tetragonal PrMn₂Ge₂ (space group I4/mmm, #139); r2SCAN; ωp 1.67 eV; rms band velocity at the Fermi level 1.98 ×10⁵ m/s; ρλ 40.4 ×10⁻¹⁶ Ω m²; lowest plasma frequency ωp 1.57 eV; Drude plasma energy (maximum over directions) 1.84 eV; resistivity–mean free path product along the best axis 37.6 ×10⁻¹⁶ Ω m²
BaAcGaS4 (space group P21/m); r2SCAN+rVV10; mean atoms-in-molecules (AIM) charge on Ba 1.54 e; mean atoms-in-molecules (AIM) charge on Ga 1.25 e; mean atoms-in-molecules (AIM) charge on Ac 2.09 e; mean atoms-in-molecules (AIM) charge on S -1.22 e
monoclinic Y₄CoSn (space group C2/c, #15); r2SCAN; magnetic moment 0.0 μB/atom
rhombohedral RbK₂(CO₃)₂ (space group R3̄m, #166); r2SCAN; reflectance (λ = 450 nm) 3 %; reflectance (λ = 550 nm) 4 %; reflectance (λ = 633 nm) 8 %; reflectance (λ = 650 nm) 12 %
monoclinic GaSn₅Te₆ (space group C2/m, #12); r2SCAN+rVV10; volume per atom 30 Å³/atom
orthorhombic La₂ZnP (space group Cmcm, #63); r2SCAN+rVV10; spontaneous magnetization 0.068 T; spin polarization at the Fermi level 26 %
monoclinic C₁₂H₁₈N₂O₂ (space group C2/c, #15); r2SCAN+rVV10; mh* (∥ c) 3.3 m₀
monoclinic AgMnTe₃ (space group C2/c, #15); r2SCAN+rVV10; mean atoms-in-molecules (AIM) charge on Ag 0.15 e; mean atoms-in-molecules (AIM) charge on Mn 0.92 e; mean atoms-in-molecules (AIM) charge on Te -0.36 e
monoclinic Ra₂AcRuO₆ (space group C2/m, #12); r2SCAN; modulus of the Ru atomic spin moment with SO coupling 1.62 μ_B
trigonal RhPtCu (space group P3m1, #156); r2SCAN; ωp 6.07 eV; rms band velocity at the Fermi level 4.53 ×10⁵ m/s; ρλ 7.18 ×10⁻¹⁶ Ω m²; lowest plasma frequency ωp 3.35 eV; Drude plasma energy (maximum over directions) 7.05 eV; resistivity–mean free path product along the best axis 5.44 ×10⁻¹⁶ Ω m²
orthorhombic CuAg₈ (space group Immm, #71); r2SCAN; ωp 8.70 eV; rms band velocity at the Fermi level 13.6 ×10⁵ m/s; ρλ 9.12 ×10⁻¹⁶ Ω m²; lowest plasma frequency ωp 8.49 eV; Drude plasma energy (maximum over directions) 8.80 eV; resistivity–mean free path product along the best axis 9.01 ×10⁻¹⁶ Ω m²
InCrI6 (space group C2); r2SCAN+U+rVV10; average atomic basin volume of indium from Bader analysis 17.4 Å^3; average atomic basin volume of chromium from Bader analysis 11.7 Å^3; average atomic basin volume of iodine from Bader analysis 44.4 Å^3
MnB (space group Cmcm); r2SCAN; Mn-site Vzz 1.37 ×10²¹ V/m²; manganese electric field gradient (EFG) asymmetry parameter 0.99; magnitude of e²qQ/h at the Mn site 10.9 MHz; highest-frequency Mn NQR line 2.90 MHz; B-site Vzz 0.09 ×10²¹ V/m²; boron electric field gradient (EFG) asymmetry parameter 0.57
tetragonal La₂RhZn₃Ge₄ (space group P4̄m2, #115); r2SCAN; small-sphere absorption in water over the 400–700 nm range 16 μm²/μm³; small-sphere absorption in water over the 700–1350 nm range 4.5 μm²/μm³
rhombohedral MgZr₃Ni₈ (space group R3m, #160); r2SCAN; CIE L* 82; CIELAB a* 1; CIELAB b* (+ yellow, − blue) 4; chroma C* 4
orthorhombic VRu₂Zn (space group Cmcm, #63); r2SCAN; CIE L* 85; CIELAB a* 0.00; CIELAB b* (+ yellow, − blue) -1; chroma C* 1